- (101)-oriented alpha-cristobalite SiO$_{2}$ with 4.9 Q3 Si-OH surface sites per nm², band of the skeletal bend at CH bonded to two C and Hf (the lower in wavenumber of 2 such; 4 modes per cell) at the reacting site before the step O-Hf(C5H5)2Cl* + H2O → O-Hf(C5H5)2(OH)* + HCl (earlier: HfCp2Cl2 binds at O-H and loses Cl as HCl), 1.6 nm² surface cell: r²SCAN+rVV10 (remark: not checked against measurements) infrared intensity per cell for polarization perpendicular to the surface 0.7 km/mol
- clean Si(001)-2×1, band of the rock of CH3 bonded to Ge (mixed with the scissor of GeH2 bonded to C and Si; the higher in wavenumber of 2 such; one mode per cell) at the reacting site after the step GeH3CH3(g) → GeH2CH3* + H* (at the two atoms of one dimer (bare Si and bare Si)), 2.4 nm² cell: rev-vdW-DF2 (remark: not checked against measurements; the product may have lower forms) infrared intensity per cell for polarization perpendicular to the surface 2.1 km/mol
- NH$_{2}$/NH-terminated β-Si$_{3}$N$_{4}$(0001) (6.0 NH$_{2}$ nm⁻², 6.0 NH nm⁻²), band of the Si-C stretch of CH3 bonded to Si (the lower in wavenumber of 2 such; one mode per cell) at the reacting site after the step N-H* + SiMe2(NMe2)2 → N-SiMe(NMe2)2* + CH4, 1.5 nm² surface cell: DFT (PBEsol) (remark: not checked against measurements; the product may have lower forms) infrared intensity per cell for polarization perpendicular to the surface 4.0 km/mol